[r2SCAN] Ba3LaTa3O12 [R3m, #160]: n (E ⊥ c) = 2.189, nc = 2.125; vs lab value: Ba3LaTa3O12 (phase not stated): refractive index 2.021 (at 589 nm, least principal value)
[r2SCAN + SOC] In2Te2S [I4_1md, #109]: intrinsic thermopower at 900 K = 213 uV/K
[r2SCAN+rVV10 and r2SCAN] Sr2ZnSb2 [Cmc2_1, #36]: maximum thickness-shear electromechanical coupling coefficient k² = 18.4 %, highest e31,f under substrate clamping = 1.15 C/m², energy-harvesting figure of merit FOM_max = 7.7 GPa
[r2SCAN] CuCrTeO6 [P4_2nm, #102]: r.m.s. amplitude of thermal vibration of Cu along the c-axis at T = 298 K = 0.054 Å, rms vibrational amplitude of copper in a direction perpendicular to c at 298 K = 0.064 Å, r.m.s. amplitude of thermal vibration of Cr along the c-axis at T = 298 K = 0.051 Å, rms vibrational amplitude of chromium in a direction perpendicular to c at 298 K = 0.061 Å, r.m.s. amplitude of thermal vibration of Te along the c-axis at T = 298 K = 0.047 Å, rms vibrational amplitude of tellurium in a direction perpendicular to c at 298 K = 0.055 Å
[r2SCAN] Ti3Cu4 [I4/mmm, #139], 2p core orbital of copper, reference: copper, in space group 225: core-level binding energy referenced to the Fermi level = 933.32 eV, XPS chemical shift = 0.62 eV, initial-state CLS = 0.79 eV, final-state contribution to the CLS = -0.17 eV
[r2SCAN] CaBi4O9 [P2/c, #13]: max. phonon frequency = 631 1/cm, highest Γ-point LO phonon wavenumber = 631 1/cm, average phonon wavenumber = 287 1/cm, ΘD from the first moment of the phonon DOS = 551 K, width of the largest phonon bandgap = 0 1/cm, zero-point energy (ZPE) = 53.4 meV atom⁻¹
[r2SCAN] Pd2Sc2O7 [Fd-3m, #227]: phonon free energy at 50 K = 74 meV atom⁻¹, phonon free energy at 100 K = 73 meV atom⁻¹, phonon free energy at 200 K = 67 meV atom⁻¹, phonon free energy at 298 K = 54 meV atom⁻¹, phonon free energy at 600 K = -21 meV atom⁻¹, phonon free energy at 1000 K = -174 meV atom⁻¹
[r2SCAN + SOC] LaCuS2 [P21/c], holes: Seebeck coefficient at 300 K and a carrier concentration of 1e+18 cm⁻³ = 468 uV/K, Seebeck coefficient at 300 K and a carrier concentration of 1e+19 cm⁻³ = 273 uV/K, Seebeck coefficient at 300 K and a carrier concentration of 1e+20 cm⁻³ = 106 uV/K, Seebeck coefficient at 300 K and a carrier concentration of 1e+21 cm⁻³ = 53 uV/K
[r2SCAN + SOC] Cu2HfSe3 [C2/m, #12] (remark: The undoped crystal's own electrons and holes change the coefficient by 10 μV/K or more up to 10¹⁸ per cm³ at 600 K and up to 10¹⁹ at 900 K, and the second set's often at heavier doping and lower temperature too. Those values, of which some even have their sign reversed, hang on the gap, and on giving electrons and holes the same relaxation time. r2SCAN usually makes a gap too narrow. HSE06 gives these bands a gap of 1.21 eV): largest principal value of the undoped σ/τ tensor at 600 K = 0.017 ×10¹⁸ per Ω m s, largest principal value of the undoped σ/τ tensor at 900 K = 0.31 ×10¹⁸ per Ω m s, σ/τ (no doping, second principal direction, T = 600 K) = 0.0039 ×10¹⁸ per Ω m s, σ/τ (no doping, second principal direction, T = 900 K) = 0.072 ×10¹⁸ per Ω m s, relaxation-time-normalized conductivity at 600 K (undoped, third-highest principal value) = 0.0017 ×10¹⁸ per Ω m s, relaxation-time-normalized conductivity at 900 K (undoped, third-highest principal value) = 0.030 ×10¹⁸ per Ω m s
[r2SCAN+rVV10] Cd5Te4Se [P3m1], at 300 K: lattice thermal conductivity (kL) = 2.9 W m⁻¹ K⁻¹, lattice contribution to thermal conductivity in the isotopically pure limit = 2.9 W m⁻¹ K⁻¹, κL at 100 nm grain size = 1.7 W m⁻¹ K⁻¹, lattice thermal diffusivity αL = 2.4 mm²/s, constant-volume volumetric heat capacity ρc_v = 1.21 MJ/(m³ K), heat-capacity-weighted anharmonic linewidth-to-frequency ratio in percent = 3.2
[r2SCAN] NaBa4Ru3O12 [P63mc]: mean onsite force constant of the sodium atoms = 101 N/m, mean onsite force constant of the barium atoms = 81 N/m, mean onsite force constant of the ruthenium atoms = 556 N/m, mean onsite force constant of the oxygen atoms = 180 N/m
[r2SCAN] Ba4Ir3NbO12 [R-3m, #166], at 600 K: lattice thermal conductivity (kL) = 2.4 W m⁻¹ K⁻¹, lattice contribution to thermal conductivity in the isotopically pure limit = 2.4 W m⁻¹ K⁻¹, κL at 100 nm grain size = 2.1 W m⁻¹ K⁻¹, lattice thermal diffusivity αL = 0.84 mm²/s, constant-volume volumetric heat capacity ρc_v = 2.82 MJ/(m³ K), heat-capacity-weighted anharmonic linewidth-to-frequency ratio in percent = 3.3
[r2SCAN] CuScS2 [P3m1, #156]: relative change in cell parameter a (%) for a relative volume change of 1% = 0.33, percentage change in lattice constant c for a volume change of 1% = 0.34
[r2SCAN] AgMgAsO4 [I-4]: mean onsite force constant of the silver atoms = 48 N/m, mean onsite force constant of the magnesium atoms = 206 N/m, mean onsite force constant of the arsenic atoms = 801 N/m, mean onsite force constant of the oxygen atoms = 270 N/m
[HSE06] Sn4SeS3 [Pm]: ε∞ = 12.6, optical index n = 3.55, Δn = 0.249, reflectivity below the band gap = 0.314, αel = 38.3 Å³ per formula unit
[r2SCAN] MgAl2GeN4 [I-42m, #121]: hole effective mass in the Fröhlich model = 2.7 m_e, electron Fröhlich mass = 0.35 m_e